First-principles data

With DFT-r2SCAN, we obtain for TaN (space group P-6, #174) a formation energy of -1.33 eV/atom. As measured, TaN (B35 type, P6/mmm) has a formation enthalpy of -59 kcal/mol (298 K).
Calculations on FeAl<sub>2</sub>B<sub>2</sub> (space group P4/mbm, #127) with DFT-PBEsol yield a bulk modulus of 208 GPa.
With DFT-HSE06, we obtain for Li<sub>2</sub>C<sub>2</sub>O<sub>4</sub>·10H<sub>2</sub>O (space group P-1, #2) a computed band gap of 5.34 eV.
Calculations on Ba<sub>3</sub>Ti<sub>6</sub>Ta<sub>2</sub>O<sub>21</sub> (space group P6<sub>3</sub>/mcm, #193) with DFT-r2SCAN yield a density of 5.64 g/cm³, an energy above competing phases of 64 meV/atom, a cohesive energy of 6.62 eV/atom and a states at Fermi level of 0.30 per eV per atom.